InAlSe₃ in P6₃/mmc by DFT-PBE → formation energy -0.56 eV atom⁻¹
CdNi₃O₄ in Pm-3m by DFT-r2SCAN (remark: doubtful: it includes the strain energy of another functional's geometry) → formation energy -0.98 eV atom⁻¹
GaSbP₂ in Ima2 by DFT-PBEsol → formation energy -0.05 eV atom⁻¹
CdTaVO₆ in P-1, P-1 chemical order, 67% hetero-pairs by DFT-PBE (remark: doubtful: it includes the strain energy of another functional's geometry) → formation energy -2.26 eV atom⁻¹